Computed values

With r2SCAN+D3(BJ), we obtain for NbSn2Se6 (C2/m) a volume of 25 Å³/atom.